DFT results

W substituting for Al at the (111) coherent twin boundary in aluminium (Fm-3m) was studied in r²SCAN (VASP) (remark: this method missed its lab check; the reference site may not be converged), where its change in the fault energy per 1% of sites (estimated for a dilute random solution) equals 9.9 mJ/m². S on Pt's site at the coherent twin boundary on (111) in Pt (Fm-3m) was studied in DFT-r2SCAN (remark: this method missed its lab check; a lower structure may be missing), where its change in the fault energy per 1% of sites (estimated for a dilute random solution) equals -8.5 mJ/m².